1. LaYIrGa [Amm2], (010) surface, 10.4 Å film: r2SCAN meta-GGA density of states within about 0.2 eV of the Fermi level 0.796 states/eV per atom
2. AlB2-type NbB2 [P6/mmm], Al substituting for B, 12.5% Al: PBEsol+DMFT largest lasting moment of a d shell in the paramagnet 0.079 μB, largest instantaneous moment of a d shell 1.692 μB
3. Co8V5 [R-3m, rhombohedral], (10-11) facet, 11.8 Å thick film: DFT (PBEsol) (remark: doubtful) mean distance to the nearest neighbour 2.331 Å, distance between the film's outermost nuclei 11.16 Å, shortest distance between two atoms 2.233 Å
4. chalcopyrite cadmium silicon diarsenide: GLLB-SC calculated band gap 1.31 eV; vs experiment: band gap 1.55 eV (chalcopyrite)
5. Au7Pd3 [C2/m, monoclinic]: DFT (PBEsol) bulk modulus 185 GPa
6. AuS2Tl [P4/mbm, tetragonal], Ga substituting for Tl, on 1 of 8 sublattice sites: PET-OMat-S (machine-learned potential) substitution energy 0.70 eV
7. γ2-Al8Mn5 [R3m, rhombohedral], Si substituting for Mn (next to 6 Al and 6 Mn), on 1 of 10 sublattice sites: HSE06 hybrid DFT substitution energy -0.08 eV
8. NiV2O6 (nickel(II) metavanadate) [C2/c, monoclinic], neutral interstitial O, 36-site supercell, all Δμ = 0 relative to the elemental phases: HSE06 hybrid DFT formation energy 1.43 eV